Computed values

Mo3Si5C8 in No. 160, substitutional P on the Si site (P_Si) (site 4 of 5), 5% P | r²SCAN | density of states within about 0.4 eV of the Fermi level 0.361 states/eV per atom
(110) MgNi2Al surface in No. 225, 10.3 Å film | PBEsol | density of states within about 0.2 eV of the Fermi level 0.553 states/eV per atom
LaNiO3 in No. 74, neutral La vacancy (V_La), 40-atom cell | PBEsol | density of states within about 0.4 eV of the Fermi level 0.529 states/eV per atom | net spin moment of the cell 0.000 μB | largest spin moment on one atom 0.000 μB
PdTeI in No. 131, substitutional Se on the Te site (Se_Te), 1 in 8 | r2SCAN+SOC (remark: doubtful) | density of states within about 0.4 eV of the Fermi level 0.427 states/eV per atom
(10-10) CrPdP surface in No. 189, 21.9 Å film | PBEsol | surface energy 1.5 J/m²
AuCuF6 in R-3, (11-20) surface, 10.6 Å film | r²SCAN | electron affinity 8.6 eV
rock salt lead(II) sulfide, substitutional Re on the Pb site (Re_Pb), 1 in 16 | r2SCAN-L (remark: doubtful) | net spin moment of the cell 4.982 μB
ordered In0.75Al0.25As in No. 115, substitutional Sn on the In site (Sn_In) (site 1 of 2), 1 in 12 | r²SCAN | computed widest gap near the Fermi level 0.419 eV | computed gap between filled and empty levels 0.000 eV
WV2IrO8 in No. 44, substitutional In on the vanadium site (In_V) (site 2 of 2), 1 in 6 | HSE06 | substitution energy 3.8 eV
(010) Ag2SiTe3 surface in No. 14, 3.6 Å film | HSE06 | computed band gap 2.2 eV
Sc2MoMn in P4mm, (110) surface, 6.4 Å film | r²SCAN | computed band gap 0.0 eV
(101) NiBi4 surface in No. 125, 9.0 Å film | v2-sregTM (remark: doubtful) | density of states within about 0.2 eV of the Fermi level 0.487 states/eV per atom
La2AgCu3Al4 in P-4m2 | r²SCAN | lattice constant a 4.316 Å | lattice constant c 10.37 Å
BSe in Fmm2, sheet, 1 layer | revTPSS | computed smallest direct gap 3.399 eV
(100) BaAuIn2Si surface in No. 107, 9.2 Å film | PBEsol | density of states within about 0.2 eV of the Fermi level 0.672 states/eV per atom
Sr7In3O2 in No. 10, neutral In vacancy (V_In) (next to 12 Sr), 24-atom cell, from the pure elements | PET-OMAD-S (machine-learned potential) | formation energy 2.1 eV
Ga4Al4N7As in No. 8, substitutional B on the Al site (B_Al) (site 1 of 4), 1 in 8 | r²SCAN | lattice constant a 21.47 Å | lattice constant b 3.265 Å | lattice constant c 5.619 Å | mean distance from the doped site to its 4 nearest neighbours 1.801 Å | change in volume per atom -1.814 %
PdCrO4 in No. 109, substitutional vanadium on the Cr site, 1 in 4 | HSE06 | substitution energy -2.2 eV
(10-10) MgCdZnS3 surface in No. 186, 6.9 Å film | LDA | electron affinity 4.1 eV
Cs4Re6Se13 in No. 15, substitutional W on the Re site (W_Re) (site 2 of 3), 1 in 12 | PBEsol | substitution energy 0.1 eV
BaMg2PtAu in No. 107, neutral interstitial C atom (C_i), 25-atom cell | HSE06 | density of states within about 0.4 eV of the Fermi level 0.336 states/eV per atom
Ga6P4AsSb in No. 6, substitutional Te on the As site (Te_As), 1 in 4 | r²SCAN | lattice constant a 6.875 Å | lattice constant b 3.996 Å | lattice constant c 9.758 Å | mean distance from the doped site to its 4 nearest neighbours 2.668 Å | change in volume per atom 1.622 %
LiRuO3 in Pnma | PBEsol | elastic Debye temperature 643.8 K
ZrPd2Cu in No. 139 | PET-MAD-S 1.6 (machine-learned potential) | bulk modulus 149 GPa